optB88-vdW//rev-vdW-DF2 run on the reaction Al(CH3CH(CH2)CH3)I2* → Al(CH3CH(CH2)CH3)I* + I* on Al/Cu-terminated η2-CuAl(001) (axes b < c < a) (remark: this method puts whole depositions too far uphill) finished: reaction energy for separately adsorbed reactants and products = 0.19 eV
rev-vdW-DF2 run on the reaction CH2C(O)CHC(CH)O* + O* → CH2C(O)CHC(C)O* + OH* on Rh(100) (remark: not checked against measurements) finished: reaction energy for separately adsorbed reactants and products = -0.07 eV
HSE06-D3(BJ)//r2SCAN+rVV10 run on otherwise uncovered silicon (001) surface with 2×1 periodicity, reaction I* + H* → HI(g) (recombinative desorption) at facing atoms of two dimer rows (Si-I and Ge-H), cell cross-section 2.36 nm² parallel to the surface (remark: not checked against measurements; a state with two lone dangling bonds may have a lower, spin-polarized form) finished: reaction energy to the separated products = 2.40 eV
HSE06-D3(BJ)//r2SCAN+rVV10 run on GaF3(01-12) at its fivefold site, ligand transfer F* + Ga(NMe2)3 → NMe2* + GaF(NMe2)2, which hands NMe2 to a top Ga atom (originally bonded to 5 F), simulation cell with a 2.01 nm² cross-section parallel to the surface (remark: not checked against measurements; other bonds change too) finished: net reaction energy including product desorption, relative to the separated reactants = -0.36 eV, product desorption energy = 2.15 eV
optB88-vdW//rev-vdW-DF2 run on CCHCHCC(ads) → CCHCHC(ads) + C(ads) on mixed-terminated (Al/Ru) RuAl(110) (remark: not checked against measurements) finished: reaction energy for separately adsorbed reactants and products = -0.09 eV
rev-vdW-DF2 run on the reaction Ta(CH3O)2(NH2)* → Ta(CH3O)(NH2)* + CH3O* on N-terminated ε-TaN(10-11) (remark: this method puts whole depositions too far uphill) finished: reaction energy for separately adsorbed reactants and products = -0.38 eV
optB88-vdW//rev-vdW-DF2 run on CH2NH(ads) → CH2N(ads) + H(ads) on Al/Cu-terminated θ-CuAl2(101) (remark: not checked against measurements) finished: reaction energy for separately adsorbed reactants and products = 0.01 eV
r2SCAN+rVV10//rev-vdW-DF2 run on the reaction CH3CH2CH2* → CH3CHCH2* + H* on Co/Si-terminated CoSi2(110) (remark: not checked against measurements) finished: reaction energy for separately adsorbed reactants and products = -0.18 eV
r2SCAN+rVV10 run on a-Si3N4 with 4.3 NH2/nm² and 4.3 NH/nm², etch step (*N)2SiF2 + HF(g) + H2O(g) → (*N)SiF3 + *NH + H2O(g) (HF breaking the Si-N back bond, with H2O as the proton's relay; once the site has reacted with 1 HF), cleavage of the 1.71 Å bond of the Si initially coordinated by F at 1.59 and 1.60 Å and N at 1.71 and 1.73 Å, cell area 1.16 nm² (remark: not checked against measurements; one patch of a glass that a learned potential made; one site of one small amorphous model; the surface is metastable, as it has a lower form) finished: ΔE on going from isolated reactants to isolated products at the preferred site among those tested = -1.50 eV
rev-vdW-DF2 run on the reaction SiH4* → SiH3* + H* on Si-terminated tetragonal MoSi2(112) precovered with 6.5 Br per nm², 1.24 nm² cell (remark: not checked against measurements; the surface itself rearranges; the layer rearranges into a higher form than its reference, and a lower one may exist; the layer has a lower arrangement that the search missed) finished: reaction energy for separately adsorbed reactants and products = -0.01 eV
rev-vdW-DF2 run on H2_ads → 2 H_ads on Ir(111) (PF3 precoverage = 2.9 nm⁻²), 1.03 nm² of surface per periodic cell (remark: not checked against measurements) finished: reaction energy for separately adsorbed reactants and products = -0.84 eV
r2SCAN+rVV10//rev-vdW-DF2 run on PtF6* + H* -> PtF5* + HF* on Pt (111) (remark: this method puts whole depositions too far uphill) finished: reaction energy for separately adsorbed reactants and products = -0.64 eV
rev-vdW-DF2 run on surface reaction N2H4* → NH2NH* + H* over Ru(10-15) in the presence of 1.8 adsorbed acac groups per nm², 1.69 nm² cell, acac: acetylacetonate (remark: not checked against measurements) finished: reaction energy for separately adsorbed reactants and products = -0.15 eV
HSE06-D3(BJ)//r2SCAN+rVV10 run on otherwise bare AlAs(110) surface, reaction PH2* → PH* + H* (decomposition of an adsorbed fragment; the group's H moves to a surface Al atom that is two bonds from its site, and its P atom bonds to a surface As atom that is three or more bonds from its site) at two bonded surface atoms (Al-PH2 and As-H), calculated in a cell of 1.36 square nanometers (remark: not checked against measurements) finished: ΔE_rxn (product minus reactant energy) = 0.71 eV, reaction energy (to the product, at the best site found) = 0.47 eV
r2SCAN+rVV10//rev-vdW-DF2 run on surface reaction Si2H6(ads) → 2 SiH3(ads) on Si-terminated NiSi2(111) with 5.2 CH2CHCH2 per nm² coadsorbed, 1.15 nm² of surface per periodic cell (remark: not checked against measurements; the surface itself rearranges; the layer rearranges into a lower form than its reference; the layer has a lower arrangement that the search missed; the search may have missed a lower arrangement of the layer) finished: reaction energy for separately adsorbed reactants and products = -0.42 eV
rev-vdW-DF2 run on the reaction CH3Br* → CH3* + Br* on Sc/Si-terminated ScSi(010) (axes c < a < b) (remark: not checked against measurements) finished: reaction energy for separately adsorbed reactants and products = -2.57 eV
RPBE//rev-vdW-DF2 run on the reaction Hf(NH3)F2* → Hf(NH2)F2* + H* on Hf/N-terminated HfN(100) (remark: this method puts whole depositions too far uphill) finished: reaction energy for separately adsorbed reactants and products = -1.03 eV
RPBE//rev-vdW-DF2 run on the reaction Ti(CH3NCH2)(N(CH3)2)2(Cp)* → Ti(N(CH3)2)2(Cp)* + CH3NCH2* on Si-terminated TiSi(210) (axes b < c < a) (remark: this method puts whole depositions too far uphill) finished: reaction energy for separately adsorbed reactants and products = -1.13 eV
HSE06-D3(BJ)//r2SCAN+rVV10 with a CCSD(T) cluster correction run on Ge(001)-(2×1) with all other surface sites capped by H, reaction SnH2* → Sn* + H2(g) (elimination from an adsorbed fragment; the group's H leaves with one of its own H atoms) bridging neighbouring atoms of two dimers in one row (Ge and Ge), cell cross-section 2.56 nm² parallel to the surface (remark: not checked against measurements) finished: reaction energy to the separated products = -0.05 eV, reaction energy, final state = products on the surface before desorption = 0.29 eV
PBE0-D3(BJ) on r2SCAN+rVV10 geometries run on amorphous Si4O5N2 network, reaction Si-N + H2 → Si-H + H-N of one molecule with one Si-N bond, one site selected as typical, initial bond length 1.71 Å, attacked Si linked to 1 O and 3 N, leaving-group N to 3 Si at 113° and 119° to the bond being broken (remark: the same calculation in r2SCAN+rVV10 missed its lab check on reaction energies; a learned potential made the glass; the attacked bond doesn't fully break) finished: energy change on reaction, starting from the free gas and the gas-free glass (negative when favoured) = 1.79 eV
PBE0-D3(BJ) on r2SCAN+rVV10 geometries run on borophosphosilicate glass with three B and two P to 14 Si (modelled as Si28B6P4O75), reaction P-O + H2S → P-SH + H-O of one molecule with one P-O bond, at one 1.57 Å bond picked for a low transition state and for a low product, with the attacked P bonded to 4 O, and the leaving O to 1 P and 1 Si at an angle of 151° to the bond (remark: the same calculation in r2SCAN+rVV10 missed its lab check on reaction energies; the glass is a bond-switching model) finished: energy change on reaction, starting from the free gas and the gas-free glass (negative when favoured) = -0.08 eV
r2SCAN on r2SCAN+rVV10 geometries run on amorphous HfSiO4, reaction Si-O + HCl → Si-Cl + H-O of one molecule with one Si-O bond, at one 1.65 Å bond picked as typical, with the attacked Si bonded to 4 O, and the leaving O to 1 Si and 2 Hf at angles of 95° and 127° to the bond (remark: the same calculation in r2SCAN+rVV10 missed its lab check on reaction energies; a learned potential made the glass; other bonds change too; the search is unsure in glasses with a metal; the molecule splits at another bond first) finished: energy change on reaction, starting from the free gas and the gas-free glass (negative when favoured) = 1.40 eV
r2SCAN+rVV10 run on α-cristobalite SiO2(101) surface with 4.9 single silanol groups/nm², reaction O-SiH2(NHtBu)* + iPrOH → O-SiH2(OiPr)* + tBuNH2 (co-reactant's ligand exchange; following O-H* + SiH2(NHtBu)2 → O-SiH2(NHtBu)* + tBuNH2; the grafted Si is bonded to one O of the surface), calculated in a cell of 1.63 square nanometers (remark: not checked against measurements; the by-product is still bonded) finished: energy of the adsorbed products relative to the separated reactants, prior to desorption = -0.36 eV, desorption energy of the gas-phase product = 0.18 eV
rev-vdW-DF2 run on *MoO(CH2CHCH2) → *Mo(CH2CHCH2) + *O over Mo(111) (remark: this method puts whole depositions too far uphill) finished: reaction energy for separately adsorbed reactants and products = 0.14 eV
RPBE//rev-vdW-DF2 run on elementary step *WF6 + *SiH3 → *WF5 + *SiH3F on the W(110) surface (remark: this method puts whole depositions too far uphill; an adsorbed state has a lower form, perhaps behind a barrier) finished: reaction energy for separately adsorbed reactants and products = -1.92 eV
r2SCAN+rVV10//rev-vdW-DF2 run on reaction Si2H6* → 2 SiH3* on Si-terminated Mo3Si(110) precovered with 5.9 I per nm², 1.35 nm² of surface per periodic cell (remark: not checked against measurements; it may split as it lands; an adsorbed state may be short-lived) finished: reaction energy for separately adsorbed reactants and products = 0.64 eV
r2SCAN+rVV10//rev-vdW-DF2 run on C2H6_ads → C2H5_ads + H_ads on aluminum-terminated Ni2Al3(10-11) (remark: not checked against measurements) finished: reaction energy for separately adsorbed reactants and products = -0.51 eV
r2SCAN+rVV10//rev-vdW-DF2 run on the reaction dmap* → CH3N(CH3)CH2C(CH3)O* + H* on Al/Ni-terminated NiAl(110) precovered with 6.4 O per nm², 0.94 nm² cell, dmap: 1-dimethylamino-2-propoxide (remark: not checked against measurements; the surface itself rearranges; the layer rearranges into a higher form than its reference, and a lower one may exist; the search may have missed a lower arrangement of the layer) finished: reaction energy for separately adsorbed reactants and products = 0.77 eV
rev-vdW-DF2 run on reaction dmap* + CH3CH2OH* → Hdmap* + CH3CH2O* on Ni(111), Hdmap: 1-dimethylamino-2-propanol, dmap: 1-dimethylamino-2-propoxide (remark: not checked against measurements) finished: reaction energy for separately adsorbed reactants and products = 0.21 eV
r2SCAN+rVV10//rev-vdW-DF2 run on the reaction Al(N(CH3)2)3* → Al(N(CH3)2)2* + N(CH3)2* on Al-terminated D023-ZrAl3(110) (remark: this method puts whole depositions too far uphill) finished: reaction energy for separately adsorbed reactants and products = -0.74 eV
rev-vdW-DF2 run on step ZrF4* + SiH3* → ZrF3* + SiH3F* on the Si-terminated (021) facet of ZrSi2 (axes c < a < b) (remark: this method puts whole depositions too far uphill) finished: reaction energy for separately adsorbed reactants and products = 0.85 eV
HSE06-D3(BJ)//r2SCAN+rVV10 run on otherwise adsorbate-free InAs(110) surface, reaction C2H5* + H* → C2H6(g) (recombinative desorption) at two bonded surface atoms (In-C2H5 and As-H), cell cross-section 1.57 nm² parallel to the surface (remark: not checked against measurements) finished: reaction energy to the separated products = -0.38 eV, reaction energy, final state = products on the surface before desorption = -0.74 eV, desorption energy of the gaseous product = 0.36 eV